With RPBE, we obtain for a (10-10) film of Nb2C (about 8 Å thick, with Ta for the outermost Nb) a theoretical band gap of 0.00 eV.

With WC, we obtain for the (110) face of Al2CoIr (No. 225) (8.3 Å film) (remark: doubtful: it includes the strain energy of another functional's geometry) a surface energy of 2.20 J/m2.

Calculations on the (10-10) surface of Sn3SSe2 (P-3m1) (7.2 Å film) with LDA (remark: doubtful: it includes the strain energy of another functional's geometry) yield a surface energy of 0.43 J/m2.

Calculations on GeO4Zr (No. 65) with GGA-PBEsol yield a formation energy of -2.54 eV/atom.